First-principles data

Formula; Symmetry; System; Theory; Remark; Result
ZnInGaO4; R3m; interstitial As; DD-RSH-CAM; "the guest may have taken a host atom's site; this charge state isn't settled"; distance from the As atom to its nearest neighbour, O (charge +5) 1.68 Å
NH3 adsorbed on bare bixbyite In2O3(111); -; coverage 0.56 per nm², intact; r2SCAN+rVV10; -; "deformation energy of the surface 0.10 eV; deformation energy of the adsorbate 0.01 eV; interaction energy of the deformed adsorbate and surface -1.21 eV; nonlocal dispersion term of the adsorption energy -0.13 eV; zero-point energy change on adsorption 0.10 eV; highest harmonic wavenumber of the adsorbate 3585 cm-1"
lone Ru ad-atom on Ni(100); -; -; r2SCAN+rVV10; this method missed its lab check on barriers; "hopping diffusion barrier in the easiest direction 0.857 eV; barrier for exchange with a surface atom 1.150 eV"
amorphous Ta₂O₅ surface with an OH density of 4.7 nm⁻²; -; "reaction O-H* + MoO2Cl2 → O-MoOCl2(OH)* at a full inhibitor layer of aniline (bound by aniline + OH* → C6H6N* + H2O; 3.9 per nm²), less one molecule per cell,, 1.27 nm² periodic slab model"; r2SCAN+rVV10; "an unconfirmed saddle; one patch of a glass that a learned potential made; the slab has a lower form"; "reacting H-O distance at the transition state (shorter of two) 1.19 Å; reacting H-O distance at the transition state (longer of two) 1.26 Å; reacting Mo-O distance at the transition state 2.24 Å"